crystal  space group  system  functional  remark  eQV_zz/h at the ¹⁷O nucleus [MHz]  Voronoi spin population of the atom [electrons]
alpha-quartz SiO2  P3221  Al on Si's site next to As on Si's site, charge +1, spin 1/2, about C1 symmetry, nucleus: O with 2 Si at 1.59 to 1.63 Å, 2.58 Å from the atom with the most spin  r2SCAN on HSE06 geometries  HSE06, which gave the structure, may spread the hole too far  -4.86  0.082